At the PBE+D3(BJ) level, a nanosheet of SbPO4 (P21/m, monoclinic) (2 layers thick) shows an ionization energy of 6.48 eV.
At the LAK level, a (101) film of GeO2 (about 7 Å thick, with S for the outermost O) shows an ionization energy of 6.59 eV.
At the DFT-PBE level, a neutral Se vacancy (3-fold site) in a sheet of Sb2Se2Te (under -1.5% of biaxial strain in its plane, 35-atom cell) (remark: doubtful) shows an ionization energy of 4.95 eV.
According to HSE06@PBE, a nanosheet of WSSe (R3m, rhombohedral) (2 layers thick) (remark: doubtful) has an ionization energy of 4.43 eV.
At the revPBE level, a (0 1 0)-oriented surface of SnGeS2 (Cm, monoclinic) (thickness t = 3.9 Å) shows an ionization energy of 4.78 eV.
According to PBE+D3(BJ), a (1 1 0)-oriented surface of rock salt CaTe (thickness t = 6.7 Å) has an ionization energy of 3.92 eV.
According to DFT (LDA), a (1 1 0)-oriented surface of AlTaO4 (C2/m, monoclinic) (thickness t = 10.9 Å) has an ionization energy of 7.33 eV.
At the r²SCAN+D3(BJ) level, a (11-20)-oriented surface of InAlPSb (R3m, rhombohedral) (thickness t = 6.4 Å) shows an ionization energy of 5.31 eV.